First-principles data

Q: What does LDA give for Ga$_{2}$AsSb [P3m1, No. 156]?
A: The electronic density of states near the Fermi level (within about 0.4 eV) is 0.060 states/eV per atom.

Task: estimate the r²SCAN result for CuOsO$_{3}$ [R$\bar{3}$c, No. 167].
Answer: electronic density of states near the Fermi level (within about 0.4 eV) 0.698 states/eV per atom

Task: estimate the PBE+D3 result for a neutral Cu interstitial ($\mathrm{Cu_{i}}$) in Al$_{2}$Cu [P$\bar{3}$m1, No. 164] (in-plane biaxial strain of +2%, (0001) orientation (pseudocubic {111}), 27-atom simulation cell) (remark: doubtful).
Answer: electronic density of states near the Fermi level (within about 0.4 eV) 0.293 states/eV per atom

Q: What does optB88-vdW give for Zn3Sb2P4 [P-43m]?
A: The electronic density of states near the Fermi level (within about 0.4 eV) is 0.218 states/eV per atom.

Task: estimate the r²SCAN result for P incorporated on the C sublattice ($\mathrm{P_{C}}$) (next to 1 Nb and 3 Si) in NbSi$_{2}$C$_{3}$ [P3m1, No. 156] (substitution level 1/12).
Answer: electronic density of states near the Fermi level (within about 0.4 eV) 0.282 states/eV per atom

Task: estimate the PBEsol result for Ga incorporated on the Si sublattice ($\mathrm{Ga_{Si}}$) in Si$_{2}$CGe [P$\bar{4}$m2, No. 115] (12.5% Ga-doped).
Answer: electronic density of states near the Fermi level (within about 0.4 eV) 0.167 states/eV per atom

Task: estimate the r2SCAN+SOC result for Mg incorporated on the In sublattice ($\mathrm{Mg_{In}}$) (next to 12 In) in AuAg$_{4}$In$_{3}$ [P$\bar{6}$m2, No. 187] (substitution level 1/12) (remark: doubtful).
Answer: electronic density of states near the Fermi level (within about 0.4 eV) 0.285 states/eV per atom

Task: estimate the PBE result for Fe$_{2}$Ni$_{2}$AuCu [Pm, No. 6].
Answer: electronic density of states near the Fermi level (within about 0.4 eV) 0.882 states/eV per atom, spin polarization ratio near the Fermi energy -58.61 % and largest single-site spin moment (m$_{max}$) 2.681 Bohr magnetons

Q: What does rev-vdW-DF2 give for a neutral Mo monovacancy ($\mathrm{V_{Mo}}$) in NbMoAl$_{10}$ [R$\bar{3}$, No. 148] (48-site supercell)?
A: The electronic density of states near the Fermi level (within about 0.4 eV) is 0.269 states/eV per atom.

Q: What does PBE give for Ta$_{2}$Nb$_{3}$TiC$_{6}$ [Pm, No. 6]?
A: The electronic density of states near the Fermi level (within about 0.4 eV) is 0.343 states/eV per atom.

Task: estimate the GFN1-xTB (tight binding) result for a neutral Se monovacancy ($\mathrm{V_{Se}}$) (site 3 of 4) in NbMo$_{3}$Se$_{8}$ [Pmm2, No. 25] (24-site supercell) (remark: doubtful: it relaxed to a cell whose proportions differ from the given one's by over 8%).
Answer: electronic density of states near the Fermi level (within about 0.4 eV) 0.467 states/eV per atom

Q: What does vdW-DF-cx give for W incorporated on the Zr sublattice ($\mathrm{W_{Zr}}$) in rocksalt ZrN [Fm$\bar{3}$m, No. 225] (substitution level 1/16) (remark: doubtful)?
A: The electronic density of states near the Fermi level (within about 0.4 eV) is 0.317 states/eV per atom.

Task: estimate the PBE result for Ti$_{2}$CrMo$_{3}$N$_{6}$ [P$\bar{3}$1m, No. 162].
Answer: electronic density of states near the Fermi level (within about 0.4 eV) 0.389 states/eV per atom

Q: What does LDA give for Zr$_{3}$Pd$_{4}$Si$_{2}$ [P$\bar{6}$2m, No. 189]?
A: The electronic density of states near the Fermi level (within about 0.4 eV) is 0.583 states/eV per atom.

Task: estimate the PBE result for Li$_{3}$Ag$_{5}$ [P3m1, No. 156].
Answer: electronic density of states near the Fermi level (within about 0.4 eV) 0.322 states/eV per atom

Q: What does revTPSS give for neutral F in an interstitial position ($\mathrm{F_{i}}$) in rutile RuO$_{2}$ (24-site supercell)?
A: The electronic density of states near the Fermi level (within about 0.4 eV) is 0.597 states/eV per atom.

Task: estimate the r²SCAN result for a neutral Hf monovacancy ($\mathrm{V_{Hf}}$) in HfTa$_{2}$Si$_{6}$ [C222, No. 21] (36-site supercell).
Answer: electronic density of states near the Fermi level (within about 0.4 eV) 0.262 states/eV per atom

Task: estimate the r2SCAN+D3(BJ) result for P incorporated on the S sublattice ($\mathrm{P_{S}}$) (site 3 of 3) in TaMoS$_{3}$Te [P3m1, No. 156] (substitution level 1/12).
Answer: electronic density of states near the Fermi level (within about 0.4 eV) 0.353 states/eV per atom

Q: What does LDA give for Bi incorporated on the Si sublattice ($\mathrm{Bi_{Si}}$) (next to 4 Ge, 1 Mo, 1 Si and 4 W) in W$_{2}$MoGe$_{2}$Si$_{4}$ [Imm2, No. 44] (substitution level 1/12)?
A: The electronic density of states near the Fermi level (within about 0.4 eV) is 0.205 states/eV per atom.

Task: estimate the PBE result for In$_{2}$GaTe$_{3}$ [P$\bar{3}$m1, No. 164].
Answer: electronic density of states near the Fermi level (within about 0.4 eV) 0.418 states/eV per atom

Q: What does r²SCAN give for Sb substituting for Si (6-fold site) in PdNiSi2 [P21/m] (1 in 16)?
A: The electronic density of states near the Fermi level (within about 0.4 eV) is 0.323 states/eV per atom.

Q: What does r2SCAN+SOC give for Ge incorporated on the Si sublattice ($\mathrm{Ge_{Si}}$) in LiRh$_{2}$Si$_{2}$ [P4/mbm, No. 127] (substitution level 1/12)?
A: The electronic density of states near the Fermi level (within about 0.4 eV) is 0.239 states/eV per atom.

Task: estimate the BLYP result for Bi incorporated on the Ta sublattice ($\mathrm{Bi_{Ta}}$) in W$_{2}$CTa [R$\bar{3}$m, No. 166] (substitution level 1/7).
Answer: electronic density of states near the Fermi level (within about 0.4 eV) 0.539 states/eV per atom

Task: estimate the revTPSS result for PbCdTe$_{2}$ [R$\bar{3}$m, No. 166] (remark: doubtful).
Answer: electronic density of states near the Fermi level (within about 0.4 eV) 0.121 states/eV per atom